{"compound": "ordered Si0.5Ge0.5", "space_group": "Cm, No. 8", "system": "(010) slab, 3.9 Å film, hydrogen-capped", "method": "PBEsol", "EA [eV]": 3.02}
{"compound": "ordered Hf0.5Zr0.5Ag", "space_group": "P4mm, No. 99", "system": "(110) slab, 12.1 Å film", "method": "PBEsol", "electron work function [eV]": 4.23}
{"compound": "ordered InSe0.75S0.25", "space_group": "P2/m, No. 10", "system": "2D slab, 2 layers", "method": "r²SCAN+rVV10", "ionisation energy [eV]": 6.00}
{"compound": "AuCu2Ag5", "space_group": "Pmm2, No. 25", "method": "MACE-MPA-0 (machine-learned potential)", "formation energy from the elements [eV atom⁻¹]": 0.02}
{"compound": "CdK2Cl2Br2", "space_group": "I4/mmm, No. 139", "method": "r2SCAN", "mean atomic volume [Å^3/atom]": 31.7}
{"compound": "AuGaSe2", "space_group": "Pna21", "system": "(100) surface, 10.1 Å film", "method": "PBEsol", "surface energy σ [J/m^2]": 0.24}
{"compound": "SnPb2SSe2", "space_group": "P-3m1, No. 164", "method": "MACE-MPA-0 (machine-learned potential)", "mean atomic volume [Å^3/atom]": 28.4}
{"compound": "indium(III) antimonide-IV", "space_group": "Cmcm, No. 63", "system": "point defect P_Sb (6-fold site), 1 in 12", "method": "r2SCAN", "energy of substitution [eV]": 0.27}
{"compound": "sodium orthotitanate (Na4TiO4)", "space_group": "P-1, No. 2", "system": "neutral point defect V_Na (site 2 of 4), 36-atom cell, from the pure elements", "method": "r²SCAN+rVV10", "defect formation enthalpy ΔH_f [eV]": 4.36}
{"compound": "Sn4AsSeS2", "space_group": "P2/m", "method": "r2SCAN", "DOS near E_F (about ±0.4 eV) [states/eV per atom]": 0.342}
{"compound": "AlPSiS", "system": "2D slab", "method": "PBEsol", "remark": "doubtful", "EA [eV]": 4.39}
{"compound": "Mo4W4Nb3", "space_group": "C2/m, No. 12", "system": "(110) slab, 8.9 Å film", "method": "vdW-DF2", "electron work function [eV]": 4.67}
{"compound": "Ga2Cu3NiHf2", "space_group": "P3m1, No. 156", "system": "(11-20) slab, 10.3 Å film", "method": "HSE06", "DOS near E_F (about ±0.2 eV) [states/eV per atom]": 0.448}
{"compound": "Ge7C", "space_group": "Pmm2, No. 25", "system": "point defect Al_Ge (site 1 of 5), 1 in 56", "method": "r²SCAN+rVV10", "DOS near E_F (about ±0.4 eV) [states/eV per atom]": 0.076}
{"compound": "Hg2U", "space_group": "P6/mmm, No. 191", "system": "(11-20) slab, 12.7 Å film", "method": "r2SCAN", "electron work function [eV]": 4.11}
{"compound": "silver aluminium telluride (AgAlTe2)", "space_group": "I-42d, No. 122", "system": "point defect Sn_Te, 1 in 16", "method": "r²SCAN+SOC", "remark": "doubtful: it includes the strain energy of another functional's geometry", "energy of substitution [eV]": 2.24}
{"compound": "InYSe2", "space_group": "R3m, No. 160", "system": "(11-20) slab, 4.0 Å film", "method": "EV93", "EA [eV]": 2.71}
{"compound": "BiIn7Au4", "space_group": "P-43m, No. 215", "system": "point defect Sn_Bi, 1 in 4", "method": "r2SCAN", "remark": "doubtful", "energy of substitution [eV]": -0.24}
{"compound": "InTi5", "space_group": "Cmmm, No. 65", "method": "HSE06", "calculated bandgap energy [eV]": 0.00}
{"compound": "CoMoNbTi", "space_group": "Imm2, No. 44", "system": "(010) slab, 6.4 Å film", "method": "HSE06", "DOS near E_F (about ±0.2 eV) [states/eV per atom]": 0.985}
{"compound": "Si5C3", "space_group": "P3m1, No. 156", "method": "MS-PBEl", "DOS near E_F (about ±0.2 eV) [states/eV per atom]": 0.168}
{"compound": "gupeiite (triiron silicide)", "system": "point defect Re_Fe (next to 8 Fe), 1 in 24", "method": "HSE06", "DOS near E_F (about ±0.4 eV) [states/eV per atom]": 0.344, "spin polarization P close to the Fermi level [%]": -35.73, "net spin magnetisation per cell [μB]": 62.57, "largest local spin magnetic moment μ_spin [μB]": 2.963}
{"compound": "Ni3Mn", "space_group": "R-3m, No. 166", "system": "(0001) slab, 10.1 Å film", "method": "HSE06", "DOS near E_F (about ±0.2 eV) [states/eV per atom]": 0.311, "spin polarization P close to the Fermi level [%]": -35.47, "largest local spin magnetic moment μ_spin [μB]": 4.115}
{"compound": "NiWSi", "space_group": "Pnma, No. 62", "system": "(001) slab, 13.9 Å film", "method": "r2SCAN", "electron work function [eV]": 4.53}